Computed values

PBE+D3(BJ) predicts that a neutral W vacancy (next to 6 S) in TaW3S4Se4 [P3m1] (36-atom cell) has an electronic DOS in a window of about ±0.4 eV centered on the Fermi energy of 0.310 states/eV per atom.
DFT (LDA) predicts that ordered PtS0.5Se1.5 [Pm] (remark: doubtful: the average over energy may be far from the value at the Fermi level itself, and can even change the other way) has an electronic DOS in a window of about ±0.4 eV centered on the Fermi energy of 0.224 states/eV per atom.
DFT-PBE gives TaW6Mo [P2/m] an electronic DOS in a window of about ±0.4 eV centered on the Fermi energy of 0.428 states/eV per atom.
DFT-PBE predicts that a H_i^{0} center in ordered Ta0.5Nb0.5Ga3 [C2/m] (24 atoms per supercell) has an electronic DOS in a window of about ±0.4 eV centered on the Fermi energy of 0.275 states/eV per atom.
DFT-PBE gives Al substituting for Li in LiMg3Ag4 [Im-3m] (1 in 4) an electronic DOS in a window of about ±0.4 eV centered on the Fermi energy of 0.305 states/eV per atom.
optB88-vdW gives ZrMoS4 [P-6m2] (remark: doubtful: the average over energy may be far from the value at the Fermi level itself, and can even change the other way) an electronic DOS in a window of about ±0.4 eV centered on the Fermi energy of 0.184 states/eV per atom.
vdW-DF-cx gives As substituting for Sn (next to 3 Ge and 1 Sn) in Sn3Ge2Si [P3m1] (1 in 12) an electronic DOS in a window of about ±0.4 eV centered on the Fermi energy of 0.144 states/eV per atom.
DFT-PBEsol predicts that a Hf_Sr center in SrAg2 [Imma] (1 out of 8) has an electronic DOS in a window of about ±0.4 eV centered on the Fermi energy of 0.525 states/eV per atom.
rSCAN gives MoW2N3 [R32] an electronic DOS in a window of about ±0.4 eV centered on the Fermi energy of 0.523 states/eV per atom.
DFT-PBEsol predicts that a V_Cd^{0} center in PbCdTe2 [R-3m] (28 atoms per supercell) (remark: doubtful) has an electronic DOS in a window of about ±0.4 eV centered on the Fermi energy of 0.312 states/eV per atom.
DFT-PBEsol gives an Ag_Pt center in PtHg2 [P4/mmm] (1 out of 8) an electronic DOS in a window of about ±0.4 eV centered on the Fermi energy of 0.315 states/eV per atom.
DFT-PBE gives C14 TaCo2 an electronic DOS in a window of about ±0.4 eV centered on the Fermi energy of 1.383 states/eV per atom.
DFT-PBE gives PtPd2NiSi3Ge [Pm] an electronic DOS in a window of about ±0.4 eV centered on the Fermi energy of 0.274 states/eV per atom.
DFT-PBE predicts that TaSnS2 [P63/mmc] (remark: doubtful) has an electronic DOS in a window of about ±0.4 eV centered on the Fermi energy of 0.276 states/eV per atom.
DFT-r2SCAN predicts that a Pd_Au center in SrAuSi3 [I4mm] (1 out of 5) has an electronic DOS in a window of about ±0.4 eV centered on the Fermi energy of 0.281 states/eV per atom.
DFT (LDA) gives a free-standing 2D crystal of tantalum disulfide an electronic DOS in a window of about ±0.4 eV centered on the Fermi energy of 0.461 states/eV per atom.
DFT-PBE predicts that NiRuSi4 [P4/mmm] (remark: doubtful) has an electronic DOS in a window of about ±0.4 eV centered on the Fermi energy of 0.326 states/eV per atom.
SCAN predicts that ordered Ta0.5Nb0.5C [P-6m2] (remark: doubtful) has an electronic DOS in a window of about ±0.4 eV centered on the Fermi energy of 0.367 states/eV per atom.
DFT-PBEsol gives HfTa2Mo3C6 [Pm] an electronic DOS in a window of about ±0.4 eV centered on the Fermi energy of 0.404 states/eV per atom.
DFT (LDA) gives a P_Ge center in Sn2CGe [R3m] (P doping level: 14.3%) an electronic DOS in a window of about ±0.4 eV centered on the Fermi energy of 0.166 states/eV per atom.
DFT-r2SCAN gives HfZr3N4 [Imm2] an electronic DOS in a window of about ±0.4 eV centered on the Fermi energy of 0.250 states/eV per atom.
DFT-PBEsol gives PtPdGe [P-62m] an electronic DOS in a window of about ±0.4 eV centered on the Fermi energy of 0.211 states/eV per atom.
DFT (LDA) gives Ge2Ti2Te5 [P-3m1] an electronic DOS in a window of about ±0.4 eV centered on the Fermi energy of 0.667 states/eV per atom.
DFT-r2SCAN predicts that bcc tantalum has an electronic DOS in a window of about ±0.4 eV centered on the Fermi energy of 1.298 states/eV per atom.